Calculated properties

## amorphous HfO2 with 6.7 OH per nm², then modified (added HF: 0.8 per nm²), recoil ejection of F from the surface, kick along the outward normal to the F atom, which has 1 F-Hf bond to the surface and lies 0.48 Å below the highest atom, 1.19 nm² cell at 0 K, one trajectory after a recoil of 8.904 eV
r2SCAN molecular dynamics results
remark: the fragment may still share charge with the slab where its flight was stopped; a learned potential made the glass
F height change z(5.79 fs) − z(0): 0.54 Å
F height change z(12.06 fs) − z(0): 1.07 Å
F height change z(17.75 fs) − z(0): 1.52 Å
F height change z(25.09 fs) − z(0): 2.05 Å
F height change z(33 fs) − z(0): 2.59 Å
F height change z(39.98 fs) − z(0): 3.03 Å